Crystal & Space group & Case & Theory & Remark & Result \\
\hline
clean (100) surface of silicon with p(2×2) ordering of buckled dimers & - & Si atom (bonded to 3 C and N) of intact adsorbed SiMe3(NMe2), coverage 0.85 per nm² & HSE06 ΔSCF on r2SCAN+rVV10 geometries & not checked against measurements & Si 2p3/2 CLS (reference: Si bonded to N and 3 C in SiMe3(NMe2) vapor) 0.82 eV \\
InGaZnO$_{4}$ in the amorphous phase & - & Zn atom (bonded to 4 O; 3.48 Å from the defect) at an O vacancy holding two H (charge +2; as one H on metal and a hydroxyl; the missing O was bonded to 2 Ga and 1 Zn; nearest metals Ga at 2.0 Å, Zn at 2.1 Å, Ga at 2.5 Å, Ga at 3.1 Å and In at 3.4 Å) & HSE06 on r2SCAN geometries & such values missed their lab check; a learned potential made the glass & C_Q(⁶⁷Zn) 15.2 MHz \\
monoclinic HfO2 & P21/c & interstitial Cu, charge 0, spin 1/2, about C1 symmetry, nucleus: O with 1 Cu at 1.96 Å and 3 Hf at 2.11 to 2.16 Å, 1.96 Å from the atom with the most spin & DD-PBE0 on HSE06 geometries & this charge is never the stable one & isotropic hyperfine interaction with the oxygen-17 nucleus -27.5 MHz; ¹⁷O axial hyperfine parameter b with A∥ = a + 2b -11.2 MHz; ¹⁷O nuclear quadrupole coupling e²Qq/h -1.85 MHz; net spin within the atom's Voronoi cell 0.068 electrons \\
alpha-Al2O3 & R-3c & N on O's site, charge +2, spin 1/2, about C1 symmetry & r2SCAN on HSE06 geometries & - & spin population summed over all Al atoms 0.02 electrons; spin population summed over all N atoms 0.70 electrons; spin population summed over all O atoms 0.28 electrons \\
gas-phase reaction Al(Me-amd)(CH3)2 → Al(Me-amd) + C2H6 & - & Me-amd: N,N'-dimethylacetamidinate & rev-vdW-DF2//PBE0-D3(BJ) & not checked against measurements & reaction enthalpy at 298 K 165.4 kJ/mol \\
pristine Cu(111) & - & reaction HfCp2Cl2 → Hf(C5H5)2Cl* + Cl* (HfCp2Cl2 = dichlorobis(cyclopentadienyl)hafnium) at a full inhibitor layer of acetic acid (bound by AcOH → C2H3O2* + ½ H2; 6.7 per nm²), less one molecule per cell,, 1.48 nm² cell, gas at 10 Pa & transition-state theory on rev-vdW-DF2//r2SCAN+rVV10 & not checked against measurements; the inhibitors move aside, over an unknown barrier; with estimated vibrations & log10 k$_{fwd}$ (k$_{fwd}$ in s⁻¹, adsorbed reactant) at 250 °C -3.6 \\
hexagonal elemental ruthenium (Ru) & P6$_{3}$/mmc & unsupported 0.94-nm-thick nanosheet with (10$\bar{1}$0) faces, made, 8 atomic layers, both faces Ru-terminated and cut 0.78 Å above the next layer, 300 K, current along [1-210] & PBEsol on rescaled r2SCAN geometries & not checked against measurements; functionals differ widely on its moments & ballistic conductance per unit width at E − E$_{F}$ = -0.2 eV 15.9 G₀/nm; ballistic conductance per unit width at E − E$_{F}$ = -0.1 eV 15.9 G₀/nm; ballistic conductance per unit width at E − E$_{F}$ = +0.1 eV 18.6 G₀/nm; ballistic conductance per unit width at E − E$_{F}$ = +0.2 eV 20.7 G₀/nm \\
beta-trisilicon tetranitride & - & (P$_{\mathrm{Si}}$ + V$_{\mathrm{N}}$) complex, charge -3, spin 1/2, on the N site with 3 Si at a mean 1.74 Å, about Cs symmetry, nucleus: Si with 4 N at 1.62 to 1.77 Å, 3.41 Å from the atom with the most spin & DD-PBE0 on HSE06 geometries & its atoms moved far from the named sites & net spin within the atom's Voronoi cell -0.001 electrons \\